According to PBEsol+D3, SrLiTeF (space group P4/nmm) has an arithmetic mean of the Voigt and Reuss shear moduli of 28.01 GPa, a VRH-averaged elastic modulus E of 70.08 GPa, an elastic constant C11 of 92.26 GPa, an elastic constant C12 of 19.12 GPa and an elastic constant C13 of 34.35 GPa.
At the SevenNet-0 (machine-learned potential) level, RhAgCu2 (space group Pmm2) shows an arithmetic mean of the Voigt and Reuss shear moduli of 32.34 GPa, a VRH-averaged elastic modulus E of 90.15 GPa, a νH of 0.394, a longitudinal acoustic velocity (polycrystalline average) of 4.322 km/s, a polycrystalline transverse sound velocity of 1.808 km/s and a Debye temperature derived from elastic moduli of 251.6 K.
At the SevenNet-l3i5 (machine-learned potential) level, UAgSi (uranium silver silicide) (space group P6_3/mmc) shows an arithmetic mean of the Voigt and Reuss shear moduli of 51.53 GPa, a VRH-averaged elastic modulus E of 135.7 GPa, an elastic constant C11 of 188.3 GPa, an elastic constant C12 of 113.0 GPa, an elastic constant C13 of 82.77 GPa and an elastic constant C33 of 181.2 GPa.
According to PET-OMat-S (machine-learned potential), intermetallic W2Cu5Pt7Pd2 (space group I-42m) has an arithmetic mean of the Voigt and Reuss shear moduli of 59.85 GPa, a VRH-averaged elastic modulus E of 164.2 GPa, an elastic constant C11 of 309.6 GPa, an elastic constant C12 of 155.0 GPa, an elastic constant C13 of 183.3 GPa and an elastic constant C33 of 261.5 GPa.
At the SevenNet-l3i5 (machine-learned potential) level, intermetallic Au7Zn2 (space group P-31m) shows an arithmetic mean of the Voigt and Reuss shear moduli of 7.99 GPa, a VRH-averaged elastic modulus E of 23.45 GPa, an elastic constant C11 of 114.7 GPa, an elastic constant C12 of 111.6 GPa, an elastic constant C13 of 114.1 GPa and an elastic constant C33 of 186.6 GPa.
According to SevenNet-0 (machine-learned potential), Zr2Mn6B (space group Fm-3m) has an arithmetic mean of the Voigt and Reuss shear moduli of 40.06 GPa, a VRH-averaged elastic modulus E of 111.1 GPa, an elastic constant C11 of 193.9 GPa, an elastic constant C12 of 147.2 GPa, an elastic constant C44 of 57.49 GPa and a νH of 0.386.
According to PET-MAD-S 1.6 (machine-learned potential), Pd2AlGe (palladium aluminum germanide) (space group P2_1/c) has an arithmetic mean of the Voigt and Reuss shear moduli of 44.78 GPa, a VRH-averaged elastic modulus E of 119.5 GPa, a νH of 0.335, a longitudinal acoustic velocity (polycrystalline average) of 4.676 km/s, a polycrystalline transverse sound velocity of 2.332 km/s and a Debye temperature derived from elastic moduli of 310.7 K.
According to PET-MAD-S 1.6 (machine-learned potential), Hf2NbC2N (space group Imm2) has an arithmetic mean of the Voigt and Reuss shear moduli of 160.4 GPa, a VRH-averaged elastic modulus E of 389.1 GPa, a νH of 0.213, a longitudinal acoustic velocity (polycrystalline average) of 6.201 km/s, a polycrystalline transverse sound velocity of 3.744 km/s and a Debye temperature derived from elastic moduli of 541.2 K.
According to SevenNet-l3i5 (machine-learned potential), TiWN (titanium tungsten nitride) (space group P4/nmm) has an arithmetic mean of the Voigt and Reuss shear moduli of 130.8 GPa, a VRH-averaged elastic modulus E of 343.4 GPa, an elastic constant C11 of 428.7 GPa, an elastic constant C12 of 225.4 GPa, an elastic constant C13 of 213.9 GPa and an elastic constant C33 of 624.5 GPa.
According to MACE-MPA-0 (machine-learned potential), Ba2GaNbO6 (barium gallium niobium oxide) (space group P4/mmm) has an arithmetic mean of the Voigt and Reuss shear moduli of 80.20 GPa, a VRH-averaged elastic modulus E of 201.0 GPa, an elastic constant C11 of 259.2 GPa, an elastic constant C12 of 88.10 GPa, an elastic constant C13 of 90.49 GPa and an elastic constant C33 of 181.1 GPa.
According to MACE-MPA-0 (machine-learned potential), WSi4C5 (space group R3m) has an arithmetic mean of the Voigt and Reuss shear moduli of 130.3 GPa, a VRH-averaged elastic modulus E of 323.5 GPa, an elastic constant C11 of 389.2 GPa, an elastic constant C12 of 114.7 GPa, an elastic constant C13 of 103.5 GPa and an elastic constant C33 of 453.0 GPa.
At the PET-OMat-S (machine-learned potential) level, In5BiSe4 (indium bismuth selenide) (space group Immm) shows an arithmetic mean of the Voigt and Reuss shear moduli of 14.10 GPa, a VRH-averaged elastic modulus E of 38.08 GPa, a νH of 0.351, a longitudinal acoustic velocity (polycrystalline average) of 3.032 km/s, a polycrystalline transverse sound velocity of 1.454 km/s and a Debye temperature derived from elastic moduli of 161.5 K.
According to PET-MAD-S 1.6 (machine-learned potential), Ir3Pd5 (space group Cmmm) has an arithmetic mean of the Voigt and Reuss shear moduli of 93.85 GPa, a VRH-averaged elastic modulus E of 247.7 GPa, an E − E(P4/mmm) of 12.35 meV/atom, a νH of 0.320, a longitudinal acoustic velocity (polycrystalline average) of 4.731 km/s and a polycrystalline transverse sound velocity of 2.437 km/s.